Within r²SCAN+rVV10, zinc blende ZnO doped with 25% Mg on the cation sites (0 GPa, Zn36Mg12O48 quasirandom supercell, single configuration) (remark: not checked against measurements) is found to have an energy referenced to the wurtzite polymorph of 24.1 meV per formula unit.
Within r²SCAN-D4/SMD//B3LYP-D4, the oxidative attack of aqueous HO2⁻ on the Si–Ge bond of the Si(SiH3)2(OH)–GeH3 cluster model of SiGe (3 extra explicit H2O, [etchant] = 1 M, multistep oxidation pathway) (remark: this method missed its lab check; ωB97M-V's barriers for Ge and SiGe are far above those from measured etch rates) is found to have a free energy of activation ΔG_act (25 °C, max. rise from reactants or any prior minimum) of 18.4 kJ/mol and a log10 of the Eyring rate constant per bond (s⁻¹) at 25 °C and 1 M etchant of 9.6.
Within PBE0-D3(BJ)//ωB97X-D3(BJ), the gas-phase DI channel e⁻ + GeH3Br → 2e⁻ + GeH2Br⁺ + H (remark: not checked against measurements) is found to have a thermochemical threshold at 0 K of 11.24 eV.
Ca2MgPd2 in Immm ((110) surface orientation, in-plane transport direction orthogonal to [1-11], no grain boundaries, purely diffuse surface scattering) was studied in r²SCAN + a Boltzmann size-effect model (remark: not checked against measurements; its bulk resistivity comes from a calculation that missed its lab check), where its resistivity at 295 K for a film thickness of 5 nm equals 21.6 μΩ-cm, its resistivity at 295 K for a film thickness of 10 nm equals 14.9 μΩ-cm and its resistivity at 295 K for a film thickness of 20 nm equals 11.3 μΩ-cm.